Simulation summary

r²SCAN-L predicts that beta-CoGa ((111) biaxial strain, ε = +2%) has a density of electronic states g(E) within roughly 0.2 eV on either side of the Fermi level of 0.723 states/eV per atom, an average band velocity magnitude at E<sub>F</sub> of 2.482 10⁵ m/s, a strain energy of 9.541 meV atom⁻¹ and an average in-plane stress (tensile positive) of 7.394 GPa.
SevenNet-0 (machine-learned potential) gives CoNi<sub>2</sub>MgC (P4/mmm) a frequency of the highest optical mode at Γ in the computed cell of 589.7 cm⁻¹ and an excess enthalpy over a mechanical mixture of Pm-3m Co<sub>3</sub>MgC and Pm-3m Ni<sub>3</sub>MgC of 20.43 meV atom⁻¹.
r²SCAN predicts that Hf<sub>3</sub>ZrN<sub>3</sub> (R3m) has a calculated bandgap energy of 0.0 eV.
PBEsol gives CsCuSe (Cmcm) (uniaxial [100] strain of +1.2%) an average volume per atom of 35 Å³/atom.
r²SCAN gives TiV2RuN4 (P-3m1) a density of 7.001 g/cm³, a nearest-neighbor distance averaged over all atoms of 2.068 Å, a unit-cell edge length a of 2.814 Å, a unit-cell edge length c of 10.61 Å and an average V-site bond length (6 nearest neighbors) of 2.054 Å.
GFN1-xTB (tight binding) gives SnSi<sub>5</sub>C<sub>4</sub>Ge<sub>2</sub> (P3m1) an average volume per atom of 15 Å³/atom.
LDA predicts that Sn2As2Te5 (Cm) has a formation energy of -0.1 eV atom⁻¹.
PBEsol predicts that In<sub>4</sub>NAs<sub>2</sub>Bi (P3m1) has a density of electronic states g(E) within roughly 0.2 eV on either side of the Fermi level of 0.223 states/eV per atom, a polycrystalline shear modulus in the Voigt-Reuss-Hill approximation of 14.70 GPa, an E<sub>VRH</sub> of 40.36 GPa, an elastic stiffness c11 of 74.54 GPa, an elastic stiffness c12 of 41.59 GPa and an elastic stiffness c13 of 36.69 GPa.
rVV10 gives TaRe<sub>2</sub>S<sub>5</sub>Se (P3m1) a frequency of the lowest Γ-point optical mode (negative values denote imaginary frequencies) of 22.65 cm⁻¹.
r²SCAN+D3(BJ) gives Y<sub>3</sub>BiO<sub>2</sub>S<sub>4</sub> (Cm) an electron effective mass of 0.52 m_e.
PBEsol gives Heusler TiFe<sub>2</sub>Sn (Fm-3m) (applied [001]–[110] shear of +5.4%) a density of electronic states g(E) within roughly 0.2 eV on either side of the Fermi level of 0.260 states/eV per atom, an average band velocity magnitude at E<sub>F</sub> of 1.568 10⁵ m/s, a strain energy of 14.37 meV atom⁻¹ and a τ of 6.428 GPa.
r²SCAN gives orthorhombic CsPbBr<sub>3</sub> (Pnma) (uniaxial [001] strain of +1.6%) a unit-cell edge length a of 9.789 Å, a b-axis length of 4.600 Å, a unit-cell edge length c of 17.21 Å, a density of 4.969 g/cm³, a nearest-neighbor distance averaged over all atoms of 3.117 Å and a minimum first-shell distance around Br of 2.870 Å. Experiment gives CsPbBr3 (perovskite, Pnma) a = 5.874 Å (on the paper's own axes). Experiment gives unstrained CsPbBr3 (orthorhombic, Pnma) a density of 4.87 g/cm³ (300 K).
BLYP+D3(BJ) gives CaBi<sub>2</sub>O<sub>6</sub> (P-31m) (remark: doubtful: it relaxed to a cell whose proportions differ from the given one's by over 8%) an elastic stiffness c13 of 53.93 GPa, an elastic stiffness c33 of 79.53 GPa, an elastic stiffness c44 of 41.32 GPa, a VRH Poisson's ratio of 0.299, a longitudinal acoustic velocity (polycrystalline average) of 4.449 km s⁻¹ and a S-wave velocity of the polycrystalline material of 2.382 km s⁻¹.
PBEsol gives RbTcF<sub>6</sub> (Fm-3m) ((110) biaxial strain, ε = +2%) a strain energy of 1.082 meV atom⁻¹ and an average in-plane stress (tensile positive) of 0.307 GPa.
PBEsol+SOC predicts that Sc<sub>3</sub>RhZn<sub>2</sub> (P4/mmm) has a density of electronic states g(E) within roughly 0.2 eV on either side of the Fermi level of 0.756 states/eV per atom.
HSE06 gives TiGeO4 (I-4m2) (-3% biaxial strain in the (001) plane, other dimensions held) a calculated bandgap energy of 4.3 eV.
r²SCAN predicts that SrPt<sub>2</sub>B<sub>2</sub>C (I4/mmm) has a formation energy of -0.6 eV atom⁻¹.
HSE06 predicts that PtNiCu<sub>6</sub> (P4/mmm) has an average volume per atom of 12 Å³/atom.
GLLB-SC predicts that BeCdZn<sub>2</sub>S<sub>4</sub> (I-42m) has a hole eff. mass (directional harmonic avg.) of 0.624 m_e.
r²SCAN predicts that Si<sub>2</sub>CN<sub>4</sub> (Aea2) ((001) biaxial strain, ε = -1%) has a calculated lowest direct bandgap of 4.998 eV.
LDA gives NaPt2Se3 (R-3m) a formation energy of -0.5 eV atom⁻¹.
PBEsol predicts that Fr<sub>2</sub>CaZnI<sub>6</sub> (P-3m1) has an elastic stiffness c13 of 3.74 GPa, an elastic stiffness c33 of 25.72 GPa, an elastic stiffness c44 of 0.39 GPa and a VRH Poisson's ratio of 0.378.
TASK gives MgCd2Zn3Te6 (Cm) a calculated bandgap energy of 2.2 eV.
HSE06 gives NbVMo (P3m1) a calculated bandgap energy of 0.0 eV.